Compound; System; Method; Remark; Initial-state contribution to the O 1s core-level shift relative to the substrate peak [eV]
hydroxyl-terminated hexagonal La2O3(0001) with a surface OH density of 10.0 nm⁻²; "surface O atom (bonded to 3 La, and to C of the adsorbate; 0.3 Å below the adsorbate-free surface's top heavy atom) beside intact adsorbed acetylacetone (enol), adsorbate coverage of 0.83 per nm²"; r2SCAN ΔSCF on r2SCAN+rVV10 geometries; "its lab check passed, but had no case like this; one of several forms of this termination; the surface is metastable, as it has a lower form; the substrate's O line converged slowly; at best metastable, as a reacted form is lower; a bond of the surface opens"; 0.97
α-cristobalite SiO2(101) with 4.9 single silanols per nm²; "O atom (in C4H12NO3Si; bonded to O and C) of the adsorbed product of the step O-SiMe2(NMe2)* + O3 → O-SiMe(NMe2)(OOOMe)* (earlier: SiMe2(NMe2)2 binds at O-H and loses NMe2 as HNMe2), coverage 0.61 per nm²"; r2SCAN ΔSCF on r2SCAN+rVV10 geometries; "its lab check passed, but had no case like this; the product may have lower forms"; 1.70